First-principles data

When the lithium palladium vanadium fluoride LiPdVF₆ (P3̄1c) is calculated with PBE+U, the cell length a is 5.208 angstrom and the c-axis length is 9.359 angstrom.

We ran DFT (r2SCAN) on rock-salt GeSe (Fm-3m) and found that its cell length a is 5.616 angstrom, its density is 5.686 g/cm^3 and its nearest-neighbor distance averaged over all atoms is 2.808 angstrom. Experiment gives it a = 5.73 Å (high-temperature cubic B1). Experiment gives GeSe (Pnma) a density of 5.6 g/cm³.

When the Mn-Fe-Pt-Ni compound MnFe₂Pt₃Ni₆ (Pmm2) ((100)-plane biaxial strain: +3.6%) is calculated with DFT (PBEsol), the cell length a is 3.473 angstrom, the b is 3.785 angstrom, the c-axis length is 11.25 angstrom, the density is 12.40 g/cm^3, the nearest-neighbor distance averaged over all atoms is 2.506 angstrom and the shortest Fe–X distance (X in the first shell) is 2.436 angstrom.

We ran DFT (PBE) on Mn₂PI (Cm) (under uniaxial strain of -2% in the [100] direction) and found that its cell length a is 6.551 angstrom, its b is 3.847 angstrom, its c-axis length is 6.741 angstrom, its density is 5.520 g/cm^3, its nearest-neighbor distance averaged over all atoms is 2.530 angstrom and its shortest I–X distance (X in the first shell) is 2.921 angstrom.

We ran DFT (PBEsol) on the strontium hafnium bismuth antimonide SrHfBi₂Sb₄ (P4/mmm) ((001)-plane biaxial strain: +3%) and found that its cell length a is 5.332 angstrom, its c-axis length is 7.810 angstrom, its density is 8.759 g/cm^3, its nearest-neighbor distance averaged over all atoms is 3.239 angstrom, its shortest Sr–X distance (X in the first shell) is 3.454 angstrom and its maximum first-shell Sr–neighbour separation r_max is 3.905 angstrom.

We ran DFT (r2SCAN) on the strontium titanium niobium oxide Sr₂TiNbO₆ (P4/mmm) ((001)-plane biaxial strain: -1.5%) and found that its cell length a is 5.531 angstrom, its c-axis length is 4.018 angstrom, its density is 5.565 g/cm^3, its nearest-neighbor distance averaged over all atoms is 2.123 angstrom, its shortest O–X distance (X in the first shell) is 1.942 angstrom and its maximum first-shell O–neighbour separation r_max is 2.009 angstrom.

When the V-W compound VW₃ (Cmmm) ((010)-plane biaxial strain: +0.8%) is calculated with DFT (r2SCAN), the cell length a is 3.152 angstrom, the b is 4.429 angstrom, the c-axis length is 8.820 angstrom, the density is 16.25 g/cm^3, the nearest-neighbor distance averaged over all atoms is 2.679 angstrom and the shortest W–X distance (X in the first shell) is 2.666 angstrom.

We ran DFT (r2SCAN) on the lanthanum bismuth aluminum oxide LaBiAl₂O₆ (I4̄2m) (pressure: 1.5 GPa) and found that its cell length a is 5.314 angstrom, its c-axis length is 7.603 angstrom, its density is 7.700 g/cm^3, its nearest-neighbor distance averaged over all atoms is 2.017 angstrom and its average nearest-neighbor distance at the 4-coordinate Bi site is 2.456 angstrom.

We ran DFT (r2SCAN) on the strontium calcium tantalum oxide SrCaTa₂O₆ (Imm2) ((001)-plane biaxial strain: -2.4%) and found that its cell length a is 5.518 angstrom, its b is 7.758 angstrom, its c-axis length is 5.802 angstrom, its density is 7.829 g/cm^3, its nearest-neighbor distance averaged over all atoms is 2.103 angstrom and its shortest Sr–X distance (X in the first shell) is 2.507 angstrom.

When the tantalum niobium tungsten carbide TaNb₂WC₄ (Pmm2) ((001)-plane biaxial strain: +3%) is calculated with DFT (PBEsol), the cell length a is 2.935 angstrom, the b is 3.074 angstrom, the c-axis length is 10.19 angstrom, the density is 10.82 g/cm^3, the nearest-neighbor distance averaged over all atoms is 2.254 angstrom and the shortest C–X distance (X in the first shell) is 2.195 angstrom.

When the vanadium tin sulfide VSnS₄ (Cmmm) (pressure: 1.5 GPa) is calculated with DFT (PBEsol), the cell length a is 7.983 angstrom, the b is 8.011 angstrom, the c-axis length is 3.721 angstrom, the density is 4.158 g/cm^3, the nearest-neighbor distance averaged over all atoms is 2.361 angstrom and the shortest Sn–X distance (X in the first shell) is 2.509 angstrom.

We ran DFT (PBE) on KF (Fm-3m) (+2.4% biaxial strain in the (111) plane) and found that its cell length a is 5.471 angstrom, its density is 2.359 g/cm^3, its nearest-neighbor distance averaged over all atoms is 2.736 angstrom, its shortest K–X distance (X in the first shell) is 2.736 angstrom, its maximum first-shell K–neighbour separation r_max is 2.736 angstrom and its out-of-plane strain ε⊥ for the (111) orientation is -2.102 %. In the lab, unstrained KF (Fm-3m) shows a = 5.33 Å. In the lab, unstrained KF (NaCl type, Fm-3m) shows a density of 2.48 g/cm³ (293 K).